{"formula": "previously adsorbate-free noncrystalline Al₂O₃ surface in which 9.9 oxygen atoms per nm² have been exchanged for sulfur", "case": "reaction O(surface) + 1/2 S2(g) → S(surface) + 1/2 O2(g), 1.11 nm² cell", "xc": "RPBE//r2SCAN+rVV10", "remark": "not checked against measurements; a rebuilt layer, which a real surface needn't reach; one patch of a glass that a learned potential made; the slab may be too thin", "mean ΔE_rxn from zero up to this coverage [eV]": 2.17}